{"formula": "Cs5CdNi4F15", "sg": "P63/mmc", "xc": "r²SCAN+U shifted to the HSE06 gap", "refractive index extrapolated to infinite wavelength": 1.56, "electronic dielectric constant": 2.43, "real refractive index (589 nm)": 1.57, "Δn(λ → ∞)": 0.009, "birefringence Δn at 589 nm": 0.010, "Abbe number": 72}
{"formula": "K3Sc3USe8", "sg": "#166", "xc": "r²SCAN+rVV10", "V/N [Å^3/atom]": 28}